Simulation summary

YNi2Ir3 (P6/mmm) by r²SCAN → net moment 0.00 μB per atom